First-principles data

* RuO(CH2CHCH2)* → RuO* + CH2CHCH2* on Ru(0001): rev-vdW-DF2 (remark: this method missed its lab check) energy barrier for the surface reaction from the adsorbed initial state 0.73 eV
* ring opening of adsorbed cyclo[SiSiSi] to adsorbed SiSiSi on Mo(321): RPBE//rev-vdW-DF2 (remark: an adsorbate's atoms are at most weakly bonded to each other; the saddle has no imaginary mode on a rigid slab) energy barrier for the surface reaction from the adsorbed initial state 0.14 eV